Simulation summary

* Ta₂Nb₂Ru in #139, (110) face: the study of adsorption in HSE06+D4 (starting from r²SCAN's structures) E_ads(H) from HSE06+D4 -1.26 eV
* CuSnAsTe in #160: r²SCAN+rVV10 volume 26.8 Å^3/atom